Within LAK ΔSCF on r2SCAN geometries, an O atom (neighbours Ga at 1.85 Å (which has 3 O), Ga at 1.90 Å (4 O), In at 2.14 Å (5 O); 2.93 Å from the defect) at an O vacancy holding one H (charge -1; as H on metal; the missing O was bonded to 1 Ga and 3 Zn; nearest metals Ga at 1.7 Å, Zn at 2.0 Å, Zn at 2.5 Å, Zn at 2.6 Å and Zn at 3.3 Å) in amorphous 1:1:4 indium-gallium-zinc oxide (remark: not checked against measurements; a learned potential made the glass; it may ionize in a larger cell; metals trap two of the electrons, and in HSE06 such forms are almost never as stable as charge +1; includes a lasting rearrangement of the glass; without the cell's charged background, about 0.2 eV higher per unit of positive charge) is found to have a ΔBE(O 1s) relative to the O mean in the defect-free film of -0.21 eV. Within r2SCAN ΔSCF, a hydroxyl's O at interstitial H (charge +1) in amorphous 2:3:1 indium-gallium-zinc oxide (remark: a learned potential made the glass; without the cell's charged background, about 0.2 eV higher per unit of positive charge; some sites include a lasting rearrangement of the glass) is found to have a site-averaged O 1s CLS (8 sites, site BE minus mean O BE in the defect-free film) of 1.59 eV, an O 1s chemical shift with respect to the average O 1s binding energy in the defect-free film, lowest of 8 sites of 1.06 eV and an O 1s core-level binding energy shift relative to the O average in the defect-free film (maximum over 8 sites) of 2.09 eV. Within LAK ΔSCF on r2SCAN geometries, an O atom (of a hydroxyl; neighbours In at 2.12 Å (which has 6 O), In at 2.27 Å (5 O), In at 2.31 Å (6 O); H at 1.002 Å; 1.0 Å from the defect) at interstitial H (charge +1; as a hydroxyl; nearest metals In at 2.7 Å, In at 2.7 Å, In at 2.8 Å, In at 2.8 Å and In at 2.9 Å) in amorphous 10:1:1 indium-gallium-zinc oxide (remark: a learned potential made the glass; without the cell's charged background, about 0.2 eV higher per unit of positive charge) is found to have a ΔBE(O 1s) relative to the O mean in the defect-free film of 1.78 eV. An O atom (neighbours Zn at 1.96 Å (which has 4 O), Zn at 2.03 Å (4 O), In at 2.08 Å (3 O), Zn at 2.22 Å (5 O); 3.09 Å from the defect) at an O vacancy holding one H (charge +1; as H on metal; the missing O was bonded to 1 In, 1 Ga and 1 Zn; nearest metals In at 2.0 Å, Zn at 2.0 Å, Ga at 3.4 Å, In at 3.6 Å and Zn at 4.1 Å) in low-density amorphous InGaZnO4 (4.75 g/cm³) was studied in r2SCAN ΔSCF (remark: not checked against measurements; a learned potential made the glass; without the cell's charged background, about 0.2 eV higher per unit of positive charge), where its ΔBE(O 1s) relative to the O mean in the defect-free film equals 0.28 eV. Within HSE06 ΔSCF on r2SCAN geometries, F incorporated on the O sublattice (F(O)) in alpha-quartz silicon(IV) oxide (charge +1, atom: O with 2 Si at 1.58 to 1.64 Å, 2.6 Å from the defect) (remark: such values missed their lab check) is found to have an O 1s core-level shift relative to the perfect crystal of 1.56 eV. Within LAK ΔSCF on r2SCAN geometries, an O atom (bonded to 4 Hf at 2.05 to 2.69 Å; 2.1 Å from the defect's centre; 3.4 Å into the amorphous HfO2 from the electrode's outer plane) at an O vacancy (2.2 Å into the amorphous HfO2 from the electrode's outer plane) in a stack of pair of Ru(0001) electrodes separated by amorphous HfO2 (remark: atoms' shifts narrowly missed their lab check; one small model of the interface; the stack has a lower, rebuilt form; includes a wider rearrangement of the stack; the shift's zero is unsure by a few tenths of an eV) is found to have an O 1s binding energy shift with respect to the average in defect-free amorphous HfO2 at 3–5.5 Å from the metal of -0.06 eV. Within HSE06 ΔSCF, an O atom (bonded to 2 Si at 1.61 to 1.62 Å with an angle of 161°; 2.6 Å from the defect's centre; 1.2 Å into the amorphous Si4O5N2 from the interface) at interstitial O (charge 0; 0.9 Å into the Si from the interface) in a stack of Si4O5N2/Si(001) interface (remark: atoms' shifts narrowly missed their lab check; one small model of the interface) is found to have an O 1s core-electron binding energy shift (ΔCEBE), zeroed at the interior average of the amorphous Si4O5N2 film without the defect of -0.44 eV. An O atom (bonded to 1 Si at 1.60 Å and 1 In at 2.01 Å with an angle of 136°; 1.5 Å from the defect's centre; 1.1 Å into the amorphous SiO2 from the interface) at interstitial H (charge +1; at the interface) in a stack of all-amorphous SiO2-on-InGaZnO4 stack was studied in PBEsol ΔSCF on HSE06 geometries (remark: atoms' shifts narrowly missed their lab check; one small model of the interface; includes a wider rearrangement of the stack), where its XPS binding-energy shift of O 1s from the same atom's defect-free value equals 1.22 eV, its O 1s ΔBE, initial-state part (with defect minus without, same atom) equals 1.26 eV and its final-state contribution to the O 1s core-level shift relative to the same atom without the defect equals -0.04 eV. Within HSE06 ΔSCF on r2SCAN+rVV10 geometries, an O atom (bonded to C, and to In of the surface) of intact adsorbed acetic acid on bare InP(110) (coverage 0.68 per nm²) (remark: not checked against measurements; less sure, as electrons probably drifted into a level that the hole pulls down) is found to have an O 1s binding energy minus that of O bonded to C in gaseous AcOH of -0.62 eV. Within RPBE ΔSCF on r2SCAN+rVV10 geometries, an O atom (in Cl3MoO; bonded to Mo, and to Si of the surface) of reacted MoOCl4 (split into Cl3MoO (on Ni and Si) and Cl (on Si)) on clean NiSi(010) slab (Miller indices referred to the Pnma cell with b shortest) (0.89 nm⁻² coverage) (remark: not checked against measurements; the thin slab distorts; the surface is metastable, as it has a lower form; other products may be lower) is found to have a ΔBE(O 1s) vs. O bonded to Mo in MoOCl4(g) (adsorbate-free surface work function Φ added) of -3.99 eV. An O atom (bonded to 3 W of the surface; one of 2 alike) of reacted O2 (split into 2 × O (on W)) on clean W(110) (0.88 nm⁻² coverage) was studied in PBEsol ΔSCF on r2SCAN+rVV10 geometries (remark: not checked against measurements; other products may be lower), where its O 1s BE shift from O with 2 bonded H neighbors in H2O vapor (WF of the adsorbate-free surface added) equals -4.21 eV. Within HSE06 ΔSCF on r2SCAN geometries, an O atom (neighbours In at 2.08 Å (which has 5 O), In at 2.16 Å (6 O), In at 2.19 Å (5 O), In at 2.33 Å (6 O); 2.54 Å from the defect) at an O vacancy (charge 0; the missing O was bonded to 3 In and 1 Zn; nearest metals Zn at 1.6 Å, In at 2.0 Å, In at 2.2 Å, In at 2.4 Å and In at 3.6 Å) in amorphous 5:1:3 indium-gallium-zinc oxide (remark: not checked against measurements; a learned potential made the glass; it may ionize in a larger cell) is found to have a ΔBE(O 1s) relative to the O mean in the defect-free film of 0.03 eV.